DFT results

| Formula | Space group | Theory | Remark | Result |
|---|---|---|---|---|
| TeS₂ | P3̄m1 | M08-HX | - | theoretical band gap 2.6 eV |
| ZnMn₄S₂Te₃ | R3m | LDA | - | heat of formation 0.0 eV/atom |
| TaTiSi₂P₂ | P4mm | PET-OMAD-S (machine-learned potential) | without LO-TO splitting | ω_max(Γ) 467 cm^-1 |
| CaNiCuSi₂ | I4̄m2 | SOGGA11 | - | atomic volume 17 A^3/atom |